compound & case & method & remark & result \\
\hline
amorphous SiO$_{2}$ surface carrying 4.1 × 10¹⁴ OH/cm² & band of the O-C stretch of CH3 bonded to O (mixed with the Si-O stretch of O bonded to Hf and Si; the 3rd highest in wavenumber of 3 such; 2 modes per cell) at the reacting site before the step O-H* + O-Hf(OMe)3* → (O)2Hf(OMe)2* + MeOH (earlier: Hf(OMe)4 monomer binds at O-H and loses OMe as MeOH), cell area 1.5 nm² & r2SCAN+rVV10 & one small patch, and a learned potential made the glass & d$_{avg}$ of the bonds involved in the stretching mode 1.427 Å; Cartesian IFC between the bonded atoms in the bond direction 20.3 eV/Å²; relative contribution of the named vibration to the band 49 % \\
hydroxylated ($\bar{1}$11)-oriented monoclinic HfO$_{2}$ surface with 2.3 × 10¹⁴ terminal and 2.3 × 10¹⁴ bridging OH per cm² & band of the Al-C stretch of CH3 bonded to Al and Hf (mixed with the Al-O stretch of OH bonded to Al and Hf; one mode per cell) at the reacting site after the step O-H* + AlMe3 → O-AlMe2* + CH4, cell area 1.3 nm² & PBEsol & the product may have lower forms & d$_{avg}$ of the bonds involved in the stretching mode 2.023 Å \\
Ru(0001), with a quarter layer of O in hcp hollows (2×2) & band of the C-H stretch of CH bonded to two C and Pt (the lower in wavenumber of 2 such; one mode per cell) at the reacting site after the step Pt(MeCp)Me3 → Pt(MeCp)Me2* + Me*, 1.0 nm² cell & PBEsol & the product may have lower forms & d$_{avg}$ of the bonds involved in the stretching mode 1.122 Å \\
adsorbate-free β-Si$_{3}$N$_{4}$(0001) surface & band of the antisymmetric C-H stretch of CH3 bonded to Si (the higher in wavenumber of 2 such; 2 modes per cell) at the reacting site after the step SiMe3(NMe2) → SiMe3* + NMe2*, cell area 1.5 nm² & PBEsol & the product may have lower forms & d$_{avg}$ of the bonds involved in the stretching mode 1.096 Å \\
sphalerite-type ZnS(110) with a 2:1 mix of molecular and dissociated (SH + H) H$_{2}$S, totaling one molecule per surface Zn & band of the S-H stretch of weakly hydrogen-bonded SH2 bonded to Zn (the higher in wavenumber of 2 such; one mode per cell) at the reacting site before the step S-H* + MoO2Cl2 → S-MoO2Cl* + HCl, cell area 1.2 nm² & PBEsol & - & d$_{avg}$ of the bonds involved in the stretching mode 1.391 Å \\
H-terminated Si(100)-(2×1) (one H per dimer atom) & band of the Si-H stretch of SiH bonded to three Si (2 modes per cell) at the reacting site after the step Si-H* + CoCp2 → Si-C5H5* + CoH(C5H5), cell area 1.2 nm² & r2SCAN+rVV10 & the product may have lower forms & d$_{avg}$ of the bonds involved in the stretching mode 1.488 Å; Cartesian IFC between the bonded atoms in the bond direction 16.4 eV/Å² \\
pristine Ir(111) slab & band of the Ir-O stretch of O bonded to Ir and Ru (2 modes per cell) at the reacting site after the step RuO4 → RuO3* + O*, cell area 1.0 nm² & PBEsol & the product may have lower forms & d$_{avg}$ of the bonds involved in the stretching mode 1.989 Å \\
amorphous InGaZnO$_{4}$ surface carrying 6.9 × 10¹⁴ OH/cm² & band of the O-H stretch of hydrogen-bonded OH bonded to Ga and In (one mode per cell) at the reacting site before the step O-AlCl2* + H2O → O-AlCl(OH)* + HCl (earlier: AlCl3 monomer binds at O-H and loses Cl as HCl), cell area 1.2 nm² & r2SCAN+rVV10 & one small patch, and a learned potential made the glass & d$_{avg}$ of the bonds involved in the stretching mode 0.984 Å; Cartesian IFC between the bonded atoms in the bond direction 39.3 eV/Å²; H···O hydrogen-bond length 1.77 Å \\